DFT results

tetragonal GeSi7 in P-4m2, No. 115, -2% biaxial strain parallel to (001) | Tersoff (force field) | energy relative to the unstrained cell 7.370 meV/atom | mean in-plane stress, positive in tension -2.934 GPa
monoclinic Y3In2Al3N8 in Cm, No. 8, -2.4% biaxial strain parallel to (001), zero out-of-plane strain | PW91 | mean electron effective mass 0.40 electron masses
orthorhombic CoAl7 in Pmmm, No. 47, +1.5% biaxial strain parallel to (001), zero out-of-plane strain | DFT-PBE | density of states within about 0.2 eV of the Fermi level 0.383 states/eV per atom | energy relative to the unstrained cell 4.773 meV/atom | mean in-plane stress, positive in tension 3.301 GPa
monoclinic CsRbLi4Cl6 in C2/m, No. 12, +1% biaxial strain parallel to (001) | DFT-PBE | theoretical band gap 5.1 eV
monoclinic AuAgSn3 in C2, No. 5 | revPBE | density of states within about 0.2 eV of the Fermi level 0.374 states/eV per atom
MoTe2, nanosheet | HSE03 | theoretical band gap 1.4 eV
Be2Ir4GaAl in R-3m | PET-OMat-S (machine-learned potential) | formation energy -0.6 eV per atom
Sn5C4Ge in R3m | rev-vdW-DF2 | density of states within about 0.2 eV of the Fermi level 0.318 states/eV per atom